DFT results

Calculations on Fe on C's site in 3C-SiC (space group F-43m) (charge +3, 3 unpaired electrons, Fe relaxed off the site, like an interstitial beside a vacancy) with r²SCAN yield a Fe self-force constant along the softest principal axis of 15.6 eV/Å², an intermediate principal value of the onsite force-constant tensor Φii of the iron atom of 22.3 eV/Å² and a Fe self-force constant along the stiffest principal axis of 22.3 eV/Å².
Calculations on interstitial Fe in cubic BAs (space group F-43m) (charge +1, 3 unpaired electrons) with r²SCAN (remark: rough, as its electronic state depends on the k-points) yield a Fe self-force constant along the softest principal axis of 8.8 eV/Å², an intermediate principal value of the onsite force-constant tensor Φii of the iron atom of 8.8 eV/Å² and a Fe self-force constant along the stiffest principal axis of 14.8 eV/Å².